r²SCAN+SOC gives CaMg2PdPt in Cmcm (remark: doubtful: it includes the strain energy of another functional's geometry) an enthalpy of formation of -0.69 eV per atom.